First-principles data

Calculations on monoclinic Zn4Al (space group C2/m, #12) with PBEsol yield an incompressibility of 86 GPa.
With MACE-MPA-0+D3(BJ) (machine-learned potential), we obtain for Mg6TiO8 (space group Fm-3m) an incompressibility of 151 GPa.
Calculations on tetragonal V5CoPt4 (space group P4/mmm, #123) with SevenNet-0 (machine-learned potential) yield an incompressibility of 256 GPa.
With PBEsol, we obtain for orthorhombic WPt2Ge3 (space group Pmc21, #26) an incompressibility of 193 GPa.
With SevenNet-0 (machine-learned potential), we obtain for HfGe2BiO8 (space group I-4m2) an incompressibility of 153 GPa.
With PET-OMat-S (machine-learned potential), we obtain for tetragonal LuScV2O8 (space group I-4, #82) an incompressibility of 151 GPa.
Calculations on monoclinic ZrSnS4 (space group P21/m, #11) with rVV10 yield an incompressibility of 36 GPa.
With PBEsol, we obtain for monoclinic ordered Pt2AgSe2.5S0.5 (space group Cm, #8) an incompressibility of 68 GPa.
Calculations on rhombohedral In5N2As2Sb (space group R3m, #160) with PET-OMAD-S (machine-learned potential) yield an incompressibility of 64 GPa.
Calculations on monoclinic Rb6Tl3AsP2 (space group C2, #5) with r²SCAN yield an incompressibility of 16 GPa.
Calculations on NaInAs (space group P-1) with HSE06 yield an incompressibility of 31 GPa.
Calculations on tetragonal BaGaAl (space group P4/nmm, #129) with MACE-MPA-0 (machine-learned potential) yield an incompressibility of 25 GPa.
Calculations on CsMnInCl6 (space group P312) with PBEsol yield an incompressibility of 17 GPa.
With PBEsol, we obtain for monoclinic ZnIn2Se3S (space group Cm, #8) an incompressibility of 40 GPa.
With PBEsol, we obtain for monoclinic Pd3Au4Cu (space group C2/m, #12) an incompressibility of 186 GPa.
Calculations on monoclinic Zr5NbB4C (space group C2/m, #12) with MACE-MPA-0 (machine-learned potential) yield an incompressibility of 163 GPa.